- Si on Hf's site in a stack of monoclinic HfO2(001) between TaC(001) electrodes, 3.2 Å from the electrode's outer plane at interface 1, in the monoclinic HfO2, at a site bonded to 1 C + 5 O, 7.5×10¹³ per cm²: hybrid DFT (HSE06) (remark: one site in one model; the defect moves or rebonds away from this site; includes another atom's leaving its site; includes a wider rearrangement of the stack; a hybrid's energy for a metal is a doubtful reference; not checked against measurements) formation energy ΔE_form at μ_e = electrode Fermi energy (reference phases: Si and HCP Hf) 2.21 eV
- amorphous InGaO_x (In/Ga = 1/5), O atom (bonded to 1 In and 2 Ga at 1.91 to 2.14 Å), undefected host, quenched structure no. 8: r2SCAN with semicore states (remark: such values missed their lab check; a learned potential made the glass) C_Q(¹⁷O) 5.97 MHz
- a single W adatom on Cu(100) with Ga in a quarter of its top layer: RPBE (remark: the same calculation in r2SCAN+rVV10 missed its lab check on metal adatoms; the adatom is metastable, as it's lower once it enters or rearranges the surface; functionals disagree on its spin; the added element's arrangement is assumed) adatom adsorption energy, E_ads = E(slab+atom) − E(slab) − E(atom) -3.029 eV
- shorted Hf0.5Zr0.5O2 FeCAP (Pca21 phase, (001) orientation) with RuAl(110) on both sides, 8 cation planes thick, ordered alloy, CsCl-type RuAl strained to fit the film, abrupt single-domain model, polarization counted from cubic fluorite, with 1/2 O removed and 1/2 N added for each outermost cation at its top interface, at the top electrode: RPBE on r2SCAN+rVV10 geometries (remark: the same calculation in r2SCAN+rVV10 missed its lab check; includes any change in the interface's bonding) electron barrier with polarization pointing away from the electrode minus that with it pointing toward the electrode -0.03 eV
- alpha-aluminum oxide, Zr on the Al site adjacent to Si on the Al site (Zr_Al–Si_Al), charge -1, spin 1/2, about C1 symmetry, nucleus: Al with 6 O at 1.73 to 2.03 Å, 2.89 Å from the atom with the most spin: PBEsol on HSE06 geometries (remark: this charge is never the stable one) quadrupole coupling constant C_Q(²⁷Al) -10.3 MHz, net spin within the atom's Voronoi cell 0.007 electrons
- F-terminated wurtzite ZnO(10-10) with 11.9 F/nm², ligand transfer F* + MoO2Cl2 → Cl* + MoO2FCl, which hands Cl to a top Zn atom (originally bonded to 4 F and 1 O), periodic surface cell, 1.34 nm² in area: transition-state theory on rev-vdW-DF2//r2SCAN+rVV10 (remark: r2SCAN+rVV10 missed its lab check on barriers; a lower path may exist; other bonds change too; the surface is metastable, as it has a lower form) base-10 logarithm of the forward rate per unoccupied site in s⁻¹, from the gas at 1 Torr, 150 °C 1.9, base-10 logarithm of the forward rate per unoccupied site in s⁻¹, from the gas at 1 Torr, 250 °C 1.5, base-10 logarithm of the forward rate per unoccupied site in s⁻¹, from the gas at 1 Torr, 350 °C 1.4, log10 k (k in s⁻¹) at 150 °C, starting from the adsorbed state 8.0, log10 k (k in s⁻¹) at 250 °C, starting from the adsorbed state 9.0, log10 k (k in s⁻¹) at 350 °C, starting from the adsorbed state 9.7
- cubic diamond (carbon), Na at a substitutional site (Na_C), charge -2, spin 1/2, about C3v symmetry, nucleus: C with 3 C at 1.47 Å and 1 Na at 1.86 Å, with the most spin: hybrid DFT (HSE06) ¹³C hyperfine tensor eigenvalue with the smallest absolute value 19.0 MHz, intermediate-magnitude principal value of the ¹³C hyperfine tensor 19.0 MHz, largest-magnitude principal component of the carbon-13 HFC tensor 246 MHz, core contribution to A_iso(¹³C) -91.0 MHz
- cleavage of the ring Si-Si bond SiH2-SiH2 of SiH2(SiH2)5 by aqueous F⁻ (amorphous silicon cluster model), with 3 extra explicit water molecules and 1 M etchant, via an associative route: ωB97M-V/SMD//B3LYP-D4 (remark: this method missed its lab check) electronic energy of the post-reaction complex with respect to the separated reactants -83.7 kJ/mol
- reaction Ni(tmeda)Cl2* → Ni(CH3N(CH2)CH2CH2N(CH3)CH3)Cl2* + H* on Al/Ni-terminated NiAl(110) precovered with 7.3 CH3 per nm², 1.64 nm² cell, tmeda: tetramethylethylenediamine: harmonic transition-state theory on RPBE//rev-vdW-DF2 (remark: may be too fast, as any rise to the separated fragments isn't counted; may be bound too weakly, as this method favours another spin; further bonds break past the saddle; the reactant is unbound in this method, so this means little) log10 of the forward rate constant in s⁻¹ at 200 °C -0.7, log10 of the forward rate constant in s⁻¹ at 300 °C 1.7, log10 of the forward rate constant in s⁻¹ at 400 °C 3.4
- adsorbate-free Ir(111), reaction O2 → O* + O* (dissociative adsorption), slab model with a 1.02 nm² lateral cell: RPBE//r2SCAN+rVV10 (remark: not checked against measurements) adsorption energy of the reactant before it reacts (negative values mean binding) -0.71 eV, E_rxn at the most stable site found (product vs. separated reactants) -2.67 eV
- bare Si(100), with buckled dimers (p(2×2)), Pt atom (bonded to 5 C, and to Si of the surface) of intact adsorbed Pt(MeCp)Me3, coverage 0.85 per nm²: HSE06 ΔSCF on r2SCAN+rVV10 geometries (remark: its lab check passed, but had no case like this; partly dissociated, with a bond stretched by over 18%; its calibration, in a metal, may not carry over; at best metastable, as a reacted form is lower; less sure for a transition metal in a compound) Pt 4f7/2 core-level binding energy (CLBE, from the surface's pre-adsorption vacuum level, aligned to one measured peak) 77.95 eV
- cubic AuAl2 (purple gold) [Fm-3m], unsupported 0.21-nm-thick nanosheet with (110) faces, made, 1 atom thick, at 300 K, current in the [1-10] direction: PBEsol + non-self-consistent spin-orbit coupling on rescaled r2SCAN geometries (remark: not checked against measurements) ballistic electrical conductance per unit transverse length 3.65 G₀/nm, G_ballistic/A 1.33 ×10¹⁵ S/m², conductance per unit cross section relative to bulk in the ballistic limit 2.00, conductivity normalised by its bulk value at the same constant τ 1.41
- AlN (aluminum nitride), N interstitial adjacent to Ga on the Al site (N_i–Ga_Al), charge state +1, S = 1, approximately Cs symmetry: DD-PBE0 on HSE06 geometries (remark: such values missed their lab check; not corrected for spin contamination; values under 150 MHz may be the supercell's) D_SS 18671 MHz, spin-spin ZFS parameter abs(E_SS) 27 MHz
- gas-phase dissociative ionization e⁻ + TiEt4 → TiEt3⁺ (rearranged) + C2H5 + 2 e⁻: r2SCAN-D4//ωB97X-D3(BJ) (remark: not checked against measurements) 0 K thermochemical threshold energy 7.75 eV
- Ge–O bond cleavage by aqueous F⁻ in Ge(OH)3-OSiH3 (a cluster model of SiGe oxide), no additional explicit waters, 1 M etchant, associative pathway: B3LYP-D4/C-PCM (remark: this method missed its lab check; with so few waters the barrier may be far off) Gibbs free energy rise ΔG (25 °C, between the two barrier-defining points of ωB97M-V) 66.8 kJ/mol
- GaAs (gallium(III) arsenide), H interstitial defect adjacent to antisite As on the Ga sublattice (H_i–As_Ga), net magnetization 1 μB (q = 0), 0 μB (q = -1): hybrid DFT (HSE06) (remark: one charge is never the lowest (negative U)) configuration coordinate displacement ΔQ for the 0/-1 transition 1.39 amu^½ Å, maximum ionic displacement between the 0 and -1 charge states 0.05 angstrom
- GaN (gallium(III) nitride), Ta interstitial defect (Ta_i), net magnetization 0 μB (q = +5), 1 μB (q = +4): DD-r2SCAN + one-dimensional multiphonon theory with HSE06 coupling (remark: the same atoms are lower as another defect; an unsure charge correction; other routes probably dominate; the repulsion is overstated; such values missed their lab check badly, and real capture can be far faster) hole capture cross-section σ_p at 300 K via direct multiphonon emission, defect charge q = +4 before capture 7.5e-24 cm²
- elementary step CH3Br* → CH3* + Br* on D0₂₃-type ZrAl3(110) with Al termination: harmonic transition-state theory on rev-vdW-DF2 (remark: this method missed its lab check on barriers) log10 of the forward rate constant in s⁻¹ at 200 °C 11.1, log10 of the forward rate constant in s⁻¹ at 300 °C 11.5, log10 of the forward rate constant in s⁻¹ at 400 °C 11.8, log10(k_rev/s⁻¹) at 300 °C, per site at unit coverages -6.0, log10 of the reactive sticking coefficient at 300 °C -0.2
- O interstitial near the amorphous Al2O3/amorphous SiO2 interface, 0.7 Å deep in a-SiO2 from interface 2, coordination 1 Al + 1 Si (q = +1), 1 Al + 1 Si (q = -2): hybrid DFT (HSE06) (remark: one site in one model; the defect moves or rebonds away from this site; its depth differs with its charge; this method missed its lab check) isotropic 17O hyperfine parameter at the most spin-polarized atom in charge state -1 -82.0 MHz
- Ge(110) surface with each topmost Ge atom bonded to one H atom, etch step (*Ge)(*GeH)2Ge(OH) + HF(g) → (*Ge)(*GeH)GeF(OH) + *GeH2 (HF breaking the Ge-Ge chain bond), simulation box with 1.36 nm² in-plane area: r2SCAN+rVV10 length of the new germanium–fluorine bond in the reaction product 1.78 angstrom, length of the new germanium–hydrogen bond in the reaction product 1.53 angstrom
- amorphous indium gallium zinc oxide with an atomic ratio of In:Ga:Zn = 2:1:3, H atom (neighbours In at 1.86 Å (which has 5 O); nearest O at 2.40 and 2.54 Å) at interstitial H (charge -1; as H on metal; nearest metals In at 1.9 Å, In at 2.5 Å, In at 2.5 Å, Zn at 2.5 Å and Ga at 2.7 Å): DFT (r2SCAN) (remark: such values missed their lab check, which had only other elements; a learned potential made the glass; usually not the lowest form at this charge) ²H NMR quadrupolar coupling parameter C_Q 0.034 MHz, η_Q 0.29
- amorphous In-Ga-Zn oxide (In:Ga:Zn = 1:2:1), O atom (bonded to 1 In, 1 Ga and 1 Zn; 2.67 Å from the defect) at an O vacancy (charge 0; the missing O was bonded to 1 In and 2 Ga; nearest metals Ga at 1.6 Å, In at 1.9 Å, Ga at 2.4 Å, Zn at 2.8 Å and In at 3.6 Å): LAK on r2SCAN geometries (remark: such values missed their lab check; a learned potential made the glass) C_Q(¹⁷O) 2.76 MHz
- Si-N bond scission by aqueous HF in SiF3-NHSiH3 (a model cluster for Si3N4), with 1 more explicit water and 1 M etchant, adduct-forming associative path: ωB97M-V/SMD//B3LYP-D4 (remark: this method missed its lab check; no saddle was found, so a constrained structure stands in for it) relative Gibbs energy of TS4 (Si-N bond breaking, 25 °C, separated reactants set to zero) 6.0 kJ/mol
- Mg impurity at the Σ9 (114)[1-10] symmetric tilt grain boundary in body-centered cubic W, 1 solute atom per 0.85 nm²: DFT (r2SCAN) (remark: only its sign was checked against measurements) Rice-Wang embrittlement energy per solute atom, signed negative for embrittlers and positive for cohesion enhancers, solute at its lowest-energy site on either fracture surface -1.38 eV, Δ(2γ_int), solute at its most stable site on either fracture surface -0.26 J/m²
- one F atom on free-standing graphene with a Stone-Wales defect: rev-vdW-DF2 on r2SCAN+rVV10 geometries (remark: r2SCAN+rVV10 missed the one such barrier measured; bonds of the sheet break open; partly strain, at r2SCAN+rVV10's lattice constant) E_TS for permeation (relative to the free atom) 2.84 eV, E_TS for penetration relative to ½ F2 4.01 eV, ΔE_TS (permeation, pristine-sheet adatom reference) 4.73 eV
- amorphous In-Ga oxide (In:Ga = 2:1), O atom (neighbours Ga at 1.93 Å (which has 4 O), In at 2.11 Å (5 O), In at 2.23 Å (5 O), In at 2.31 Å (6 O); 2.26 Å from the defect) at an O vacancy holding one H (charge +1; as H on metal; the missing O was bonded to 4 In; nearest metals In at 2.1 Å, In at 2.1 Å, In at 2.4 Å, In at 2.5 Å and Ga at 3.4 Å): LAK ΔSCF on r2SCAN geometries (remark: not checked against measurements; a learned potential made the glass; without the cell's charged background, about 0.2 eV higher per unit of positive charge) core-electron binding energy shift ΔCEBE of O 1s from the O mean in the defect-free film 0.41 eV
- orthorhombic HfO2 (hafnia) [Pca21], Y on the Hf site adjacent to F on the O site (Y_Hf–F_O), charge +1, spin 1/2, on the O site with 3 Hf at a mean 2.10 Å, about C1 symmetry, nucleus: O with 2 Hf at 2.12 to 2.17 Å, 1 Y at 2.36 Å and 1 O at 2.39 Å, with the most spin: r2SCAN on HSE06 geometries (remark: the electron may be partly the host's own; in a test radical the isotropic part was over 25% off the all-electron value) Fermi contact hyperfine coupling a_iso of ¹⁷O -77.7 MHz, anisotropic ¹⁷O hyperfine coupling constant b (A∥ = a + 2b) -90.3 MHz
- gas-phase dissociative ionization e⁻ + Co(CO)(NO)(thf) → Co(CO)(thf) + NO⁺ + 2 e⁻, thf: tetrahydrofuran: r2SCAN-D4//ωB97X-D3(BJ) (remark: not checked against measurements) 0 K thermochemical threshold energy 11.93 eV
- excess Sb atom in non-crystalline W64B20N16, initial guess: largest voids, structure relaxed, mean across sites: PBEsol on r2SCAN geometries (remark: not checked against measurements; a learned potential made the glass; the glass settled further at some sites) solution energy relative to bulk Sb 2.04 eV
- lone P ad-atom directly on RuAl(110), with no layer in between: RPBE (remark: not checked against measurements) adatom adsorption energy, E_ads = E(slab+atom) − E(slab) − E(atom) -4.877 eV
- reaction Co(EtCp)* → Co* + (EtCp)* on Co/Si-terminated CoSi2(110): harmonic transition-state theory on optB88-vdW//rev-vdW-DF2 (remark: the same calculation in rev-vdW-DF2 missed its lab check on barriers) log10 of the forward rate constant in s⁻¹ at 200 °C 8.5, log10 of the forward rate constant in s⁻¹ at 300 °C 9.3, log10 of the forward rate constant in s⁻¹ at 400 °C 9.9, log10(k_rev/s⁻¹) at 300 °C, per site at unit coverages 7.7
- adsorbate-free Ta(110), N atom (bonded to H and 2 Si, and to Ta of the surface) of intact adsorbed SiMe3(NHSiMe3), areal coverage of 0.81 per square nanometer: r2SCAN+rVV10 d(N–H) 1.03 angstrom, shortest N-Si bond distance 1.81 angstrom, distance from N to its farthest bonded Si neighbor 1.82 angstrom, bond length between adsorbate N and surface Ta 2.39 angstrom, vertical distance above the highest heavy atom of the adsorbate-free surface 2.8 angstrom